Computed values

[r2SCANh] tetragonal Zn₂TeSe in #115 (remark: doubtful: it includes the strain energy of another functional's geometry): energy of mixing from ZnTe and ZnSe in the F-43m structure = 25.34 meV/atom